bixbyite indium(III) oxide (Ia-3), In vacancy, charge +2, spin 3/2, on the In site with 6 O at a mean 2.19 Å, about C2 symmetry, nucleus: In with 6 O at 2.13 to 2.20 Å, 2.17 Å from the atom with the most spin, mean of 2 alike
functional: PBEsol on HSE06 geometries
remark: a lower, rearranged state exists; the state is in doubt; the ground state is unsure; not a gapped ground state in this method; the isotropic part lacks core polarization
isotropic hyperfine coupling constant a_iso for ¹¹⁵In: -39.9 MHz
anisotropic ¹¹⁵In hyperfine interaction constant b (A∥ = a + 2b): 0.31 MHz

IGZO (InGaZnO4) (P2/m), substitutional N on the O site paired with an O vacancy, Ga and Zn ordered in rows, charge 0, spin 1/2, on the O site with 2 Ga and 2 Zn at a mean 1.99 Å and the O site with 2 Ga and 2 Zn at a mean 2.03 Å, about C1 symmetry, nucleus: In with 6 O at 2.14 to 2.22 Å, 3.6 Å from the atom with the most spin
functional: r2SCAN on HSE06 geometries
remark: this charge is never the stable one; the isotropic part lacks core polarization
isotropic hyperfine coupling constant a_iso for ¹¹⁵In: 79.7 MHz
anisotropic ¹¹⁵In hyperfine interaction constant b (A∥ = a + 2b): 1.76 MHz